Computed values

## Cu2MgSnTe4 in I-42m, 300 K
r2SCAN+rVV10 results
frequency below which phonons contribute 50% of κ_L in 100 nm grains: 40 cm-1
frequency below which phonons contribute 90% of κ_L in 100 nm grains: 84 cm-1

## Sr2CuGaO3S in P4/nmm, 300 K
DFT (r2SCAN) results
frequency below which phonons contribute 50% of κ_L in 100 nm grains: 109 cm-1
frequency below which phonons contribute 90% of κ_L in 100 nm grains: 404 cm-1

## IrP2 in P2_1/c, 600 K
DFT (r2SCAN) results
frequency below which phonons contribute 50% of κ_L in 100 nm grains: 102 cm-1
frequency below which phonons contribute 90% of κ_L in 100 nm grains: 172 cm-1

## BaGa2Se2S2 in Cccm, 300 K
r2SCAN+rVV10 results
frequency below which phonons contribute 50% of κ_L in 100 nm grains: 60 cm-1
frequency below which phonons contribute 90% of κ_L in 100 nm grains: 165 cm-1